DFT (PBEsol) run on ordered Na0.5Li1.5SrO2 (#8) finished: transverse elastic wave velocity in the polycrystal = 3.412 km s⁻¹, elastic Debye temperature θD = 482.8 K
PET-MAD-S 1.6+D3(BJ) (machine-learned potential) run on FrRbAg2TeSe (#12) finished: transverse elastic wave velocity in the polycrystal = 1.522 km s⁻¹, elastic Debye temperature θD = 156.8 K
DFT (PBEsol) run on K2Pd3Se4 (Fmmm) finished: transverse elastic wave velocity in the polycrystal = 1.250 km s⁻¹, elastic Debye temperature θD = 143.0 K
DFT (PBEsol) run on BaPdS2O6 (#15) finished: transverse elastic wave velocity in the polycrystal = 1.854 km s⁻¹, elastic Debye temperature θD = 245.3 K
DFT (PBEsol) run on Ag2ScGaSSe3 (#1) finished: transverse elastic wave velocity in the polycrystal = 1.497 km s⁻¹, elastic Debye temperature θD = 173.9 K
DFT (PBEsol) run on MgSc2SeSTe2 (#1) finished: transverse elastic wave velocity in the polycrystal = 1.365 km s⁻¹, elastic Debye temperature θD = 145.4 K
PET-MAD-S 1.6+D3(BJ) (machine-learned potential) run on Fr3HBrCl (C2/m) finished: transverse elastic wave velocity in the polycrystal = 0.999 km s⁻¹, elastic Debye temperature θD = 96.99 K
DFT (PBEsol) run on Ag2SnSeSTe (Cc) finished: transverse elastic wave velocity in the polycrystal = 1.496 km s⁻¹, elastic Debye temperature θD = 166.8 K
DFT (PBEsol) run on Cr6AlSi (#123) (remark: doubtful) finished: transverse elastic wave velocity in the polycrystal = 4.070 km s⁻¹, elastic Debye temperature θD = 590.9 K
PET-OMAD-S (machine-learned potential) run on Sc4Te5Se (C2) finished: transverse elastic wave velocity in the polycrystal = 2.174 km s⁻¹, elastic Debye temperature θD = 237.1 K
Stillinger-Weber (force field) run on ordered ZnTe0.25Se0.75 (#215) finished: transverse elastic wave velocity in the polycrystal = 2.479 km s⁻¹, elastic Debye temperature θD = 284.7 K
DFT (PBEsol) run on Sc2Se3 (P21/m) finished: transverse elastic wave velocity in the polycrystal = 2.340 km s⁻¹, elastic Debye temperature θD = 269.5 K
DFT (PBEsol) run on hcp lead (#194), started as hcp finished: transverse elastic wave velocity in the polycrystal = 1.079 km s⁻¹, elastic Debye temperature θD = 117.0 K [lab value: Pb (Fm-3m): transverse speed of sound = 0.7 km/s (isotropic); Pb (fcc, Fm-3m): Debye temperature = 102 K (calorimetric, from low-temperature heat capacity)]
DFT (PBEsol) run on TiVCo2P2 (#115) finished: transverse elastic wave velocity in the polycrystal = 4.010 km s⁻¹, elastic Debye temperature θD = 570.2 K
HSE06 hybrid DFT run on ZnCo2In (P4/mmm) finished: transverse elastic wave velocity in the polycrystal = 3.123 km s⁻¹, elastic Debye temperature θD = 438.1 K
DFT (PBEsol) run on CsRbNaP (#186) finished: transverse elastic wave velocity in the polycrystal = 1.517 km s⁻¹, elastic Debye temperature θD = 152.9 K
DFT (PBEsol) run on ordered Cd0.5Zn0.5Sn0.5Ge0.5O2 (#6) finished: transverse elastic wave velocity in the polycrystal = 2.247 km s⁻¹, elastic Debye temperature θD = 308.5 K
SG4 run on ordered AgScS0.5Se1.5 (#5) finished: transverse elastic wave velocity in the polycrystal = 1.182 km s⁻¹, elastic Debye temperature θD = 135.8 K
DFT (PBEsol) run on Hg4MgZnSeTe5 (#8) finished: transverse elastic wave velocity in the polycrystal = 1.460 km s⁻¹, elastic Debye temperature θD = 153.8 K
r2SCAN meta-GGA run on NaAsS2 (#15) finished: transverse elastic wave velocity in the polycrystal = 2.300 km s⁻¹, elastic Debye temperature θD = 268.9 K
DFT-LDA run on InAl4As4Sb (R3m) finished: transverse elastic wave velocity in the polycrystal = 2.892 km s⁻¹, elastic Debye temperature θD = 329.8 K
DFT (PBEsol) run on ordered GeS0.5Se1.5 (#5) finished: transverse elastic wave velocity in the polycrystal = 1.641 km s⁻¹, elastic Debye temperature θD = 182.7 K
DFT (PBEsol) run on Al2B2P3Sb (#160) finished: transverse elastic wave velocity in the polycrystal = 4.191 km s⁻¹, elastic Debye temperature θD = 532.7 K
MACE-MPA-0 (machine-learned potential) run on Mn3Fe2NiAl6 (#65) finished: transverse elastic wave velocity in the polycrystal = 3.668 km s⁻¹, elastic Debye temperature θD = 523.1 K
PET-OMat-S (machine-learned potential) run on KRb2Sc3Te6 (#8) finished: transverse elastic wave velocity in the polycrystal = 1.928 km s⁻¹, elastic Debye temperature θD = 196.3 K
PET-MAD-S 1.6 (machine-learned potential) run on ordered Ta0.5Nb2.5V2 (#38) finished: transverse elastic wave velocity in the polycrystal = 1.545 km s⁻¹, elastic Debye temperature θD = 205.8 K
PET-OMat-S (machine-learned potential) run on Ba2SrIn3Sn3H3 (R3) finished: transverse elastic wave velocity in the polycrystal = 2.038 km s⁻¹, elastic Debye temperature θD = 225.3 K
DFT (PBEsol) run on ordered AlAs0.4Sb0.6 (#119) finished: transverse elastic wave velocity in the polycrystal = 2.808 km s⁻¹, elastic Debye temperature θD = 312.1 K
DFT (PBEsol) run on MgPbCdSnTe4 (#10) finished: transverse elastic wave velocity in the polycrystal = 1.794 km s⁻¹, elastic Debye temperature θD = 193.3 K
PET-MAD-S 1.6 (machine-learned potential) run on Sc3ZnAlIn (#139) finished: transverse elastic wave velocity in the polycrystal = 2.761 km s⁻¹, elastic Debye temperature θD = 337.1 K
DFT (PBEsol) run on Al2ZrO5 (#63) finished: transverse elastic wave velocity in the polycrystal = 4.317 km s⁻¹, elastic Debye temperature θD = 642.9 K
PET-MAD-S 1.6 (machine-learned potential) run on K2TlInCl8 (#82) finished: transverse elastic wave velocity in the polycrystal = 1.333 km s⁻¹, elastic Debye temperature θD = 142.3 K